According to DD-PBE0, substitutional F at the O site in a-InGaZnO with In:Ga:Zn = 4:1:1 (at an O site originally bonded to Zn at 2.02 Å, In at 2.16 Å, In at 2.16 Å, In at 2.39 Å, Fermi level at the conduction band minimum, against ½F2 and ½O2) (remark: a learned potential made the glass; not checked against measurements; one site in one model) has an energy of formation for charge state +1 of -1.01 eV and an energy of formation for charge state -1 of 0.00 eV.